DFT results

trigonal zirconium phosphite (P-3m1) by r2SCAN+D4 => E_exf per unit area 15.2 meV/Å^2, single-layer E_vac − E_VBM (E_vac − EF for a metal) 6.92 eV, net magnetic moment per unit area of a freestanding monolayer 0 μB per nm², theoretical smallest direct bandgap minus fundamental bandgap of an isolated layer 0.00 eV, theoretical band gap shift of the free-standing single layer relative to the bulk 0.07 eV
trigonal Ca₅S₄Br₂ (P-3m1) by r2SCAN+rVV10 => E_exf per unit area 12.0 meV/Å^2
MnRe2O8 (C2/m) by r2SCAN+U+rVV10 => E_exf per unit area 26.7 meV/Å^2
monoclinic ordered PdSe₀.₅S₁.₅ (Cc) by r2SCAN+rVV10 => E_exf per unit area 23.0 meV/Å^2
NbS2IBr (P-1) by r2SCAN+rVV10 => E_exf per unit area 14.1 meV/Å^2, single-layer E_vac − E_VBM (E_vac − EF for a metal) 5.79 eV, net magnetic moment per unit area of a freestanding monolayer 0 μB per nm², theoretical smallest direct bandgap minus fundamental bandgap of an isolated layer 0.07 eV, theoretical band gap shift of the free-standing single layer relative to the bulk 0.21 eV
γ-iron(III) oxide-hydroxide (Cmc2₁) by r2SCAN+rVV10 => E_exf per unit area 56.8 meV/Å^2
1T-tin(IV) selenide by optB86b-vdW => E_exf per unit area 21.2 meV/Å^2
Ho2NBr3 (C2/m) by optB86b-vdW (remark: 4f levels left out) => E_exf per unit area 17.9 meV/Å^2, single-layer E_vac − E_VBM (E_vac − EF for a metal) 6.05 eV, theoretical smallest direct bandgap minus fundamental bandgap of an isolated layer 0.43 eV, theoretical band gap shift of the free-standing single layer relative to the bulk 0.14 eV, vacuum-level shift from one side of a freestanding layer to the other 0.00 eV
trigonal Bi₂Sn₂Se₂S₃ (P-3m1), orbitals: Bi S Se Sn by r2SCAN+rVV10 => E_exf per unit area 18.3 meV/Å^2, Bi s-orbital character of the VBM in the freestanding monolayer 3 %, monolayer VBM Bi(p) fraction 10 %, S s-orbital character of the VBM in the freestanding monolayer 5 %, monolayer VBM S(p) fraction 37 %, Se s-orbital character of the VBM in the freestanding monolayer 1 %
hexagonal NbHSe₂ (P6₃/mmc) by optB88-vdW => E_exf per unit area 24.0 meV/Å^2
rhombohedral RbKO (R-3m) by vdW-DF3-opt2 => E_exf per unit area 6.7 meV/Å^2
monoclinic Be₂(BH₄)F₃ (P2₁), orbitals: B Be F H by r2SCAN+rVV10 => E_exf per unit area 9.1 meV/Å^2, B s-orbital character of the VBM in the freestanding monolayer 0.0 %, monolayer VBM B(p) fraction 52 %, Be s-orbital character of the VBM in the freestanding monolayer 0.0 %, monolayer VBM Be(p) fraction 0.0 %, F s-orbital character of the VBM in the freestanding monolayer 0.0 %